First-principles data

1. an N vacancy near the interface of Si3N4 on the polar faces of GaN, 2.2 Å into the amorphous Si3N4 from interface 2, the N face, (000-1), of GaN against Si3N4, at a site bonded to 3 Si, Fermi level at the VBM of GaN, against N2 molecules: HSE (remark: one site in one model; a nearby site is lower; a lower state of another sort isn't counted; its rebonding leaves an atom further out short of a bond; not checked against measurements) formation energy (charge +3) -4.06 eV
2. Hf(HBr)(NH2)Br2 adsorbed on Hf/N-terminated HfN(100): optB88-vdW//rev-vdW-DF2 (remark: the same calculation in rev-vdW-DF2 missed its lab check; a structure isn't fully relaxed; a bond is so stretched that an adsorbate may be little more than its pieces; some starts fell apart, so it may be short-lived) formation energy (against Hf(s), HBr(g), NH3(g) and H2(g)) -7.22 eV
3. Ru(acac)2 adsorbed on Al/Ru-terminated RuAl(110), acac: acetylacetonate: RPBE//rev-vdW-DF2 (remark: the same calculation in rev-vdW-DF2 missed its lab check) formation energy (against Ru(s), CH4(g), H2O(g) and H2(g)) 13.46 eV
4. interstitial O near the interface of SiO2 on 4H-SiC(1-100), 0.0 Å into the 4H-SiC from interface 2, bonded to 2 Si at charge +1, bonded to 2 Si at charge -2, Fermi level at the VBM of 4H-SiC, against O2 molecules: HISS (remark: one site in one model; its rebonding leaves an atom further out short of a bond; its depth differs with its charge; not checked against measurements) formation energy (charge -1) 3.09 eV
5. an O vacancy near the interface of amorphous Al2O3 on bixbyite In2O3(001), 3.1 Å into the amorphous Al2O3 from interface 2, at a site bonded to 3 Al, Fermi level at the VBM of bixbyite In2O3, against O2 molecules: r²SCAN (remark: one site in one model; not converged with the cell's size; a lower structure may be missing; not checked against measurements) formation energy (charge +2) 0.18 eV
6. N(CH3)2 on η2-CuAl(001) with mixed Al/Cu termination (cell axes ordered b < c < a): optB88-vdW//rev-vdW-DF2 (remark: the same calculation in rev-vdW-DF2 missed its lab check) formation energy (against CH4(g), NH3(g) and H2(g)) 0.58 eV
7. SiH2CH3 adsorbed on Ni-terminated δ-Ni2Si(100) (axes b < a < c) precovered with 5.7 CO per nm², 1.05 nm² cell: optB88-vdW//rev-vdW-DF2 (remark: the same calculation in rev-vdW-DF2 missed its lab check on clean surfaces; the layer rearranges into a higher form than its reference, and a lower one may exist) formation energy (against CH4(g), SiH4(g) and H2(g)) -0.90 eV, change in adsorption energy from the clean surface (positive if weaker) 0.63 eV
8. CHOH(ads) on N(CH3)2-precovered Mo(321) with a N(CH3)2 areal density of 3.6 × 10^14 cm⁻², 1.11 nm² cell: r2SCAN+rVV10//rev-vdW-DF2 (remark: the same calculation in rev-vdW-DF2 missed its lab check on clean surfaces; an adsorbed state may be short-lived) formation energy (against CH4(g), H2O(g) and H2(g)) 1.34 eV, change in adsorption energy from the clean surface (positive if weaker) 0.32 eV
9. atomic Al adsorbed on Al/Ir-terminated IrAl(110) precovered with 3.9 Al per nm², 1.02 nm² cell: r2SCAN+rVV10//rev-vdW-DF2 (remark: the same calculation in rev-vdW-DF2 missed its lab check on clean surfaces) formation energy (against Al(s)) -0.29 eV, change in adsorption energy from the clean surface (positive if weaker) 0.62 eV
10. N_O defect near the interface between amorphous HfO2 and the amorphous InGaZn4O7 beneath it, 4.0 Å into the amorphous InGaZn4O7 from interface 2, at a site bonded to 1 Ga + 2 Zn, Fermi level at the VBM of amorphous InGaZn4O7, against N2 molecules and O2 molecules: r²SCAN (remark: one site in one model; includes a wider rearrangement of the stack; not converged with the cell's size; an unsure charge correction; not checked against measurements) formation energy (charge +5) 0.14 eV
11. interstitial O near the interfaces of the Si(001)/SiO2/Hf0.5Zr0.5O2 stack, 1.5 Å into the amorphous SiO2 from interface 3, the second interface of SiO2 with Hf0.5Zr0.5O2, bonded to 1 O + 1 Si at charge 0, bonded to 2 Si at charge -2, Fermi level at the VBM of Si, against O2 molecules: HISS (remark: one site in one model; not converged with the cell's size; not checked against measurements) formation energy (charge -1) 1.01 eV, formation energy (charge -2) -0.27 eV
12. HCOO on EtCp-precovered Ir(111) (1.2 EtCp/nm²), 1.61 nm² cell: r2SCAN+rVV10//rev-vdW-DF2 (remark: the same calculation in rev-vdW-DF2 missed its lab check on clean surfaces) formation energy (against H2O(g), CH4(g) and H2(g)) 1.06 eV
13. SiH3SiH2 adsorbed on the Si-terminated NbSi2(10-12) surface precovered with 13.7 Si atoms/nm², 1.53 nm² cell: rev-vdW-DF2 (remark: this method missed its lab check on clean surfaces; the layer has a lower arrangement that the search missed) formation energy (against SiH4(g) and H2(g)) -0.81 eV
14. SiHCl2 adsorbed on Si-terminated IrSi(011) (axes b < a < c) precovered with 2.5 CH2CHCH2 per nm², 1.57 nm² cell: RPBE//rev-vdW-DF2 (remark: the same calculation in rev-vdW-DF2 missed its lab check on clean surfaces) formation energy (against HCl(g), SiH4(g) and H2(g)) -1.34 eV
15. CH2 adsorbed on the Si-terminated NiSi2(111) surface precovered with 15.6 Si atoms/nm², 1.15 nm² cell: RPBE//rev-vdW-DF2 (remark: the same calculation in rev-vdW-DF2 missed its lab check on clean surfaces; the surface itself rearranges; an adsorbed state may be short-lived) formation energy (against CH4(g) and H2(g)) 1.39 eV, change in adsorption energy from the clean surface (positive if weaker) -0.06 eV
16. O_i near the a-HfO2/a-In2O3 interface, 2.4 Å into the amorphous HfO2 from interface 1, bonded to 1 Hf + 2 O at charge +2, bonded to 2 Hf + 2 In at charge -2, Fermi level at the VBM of amorphous In2O3, against O2 molecules: r²SCAN (remark: one site in one model; its depth differs with its charge; not checked against measurements) formation energy (charge +2) 0.76 eV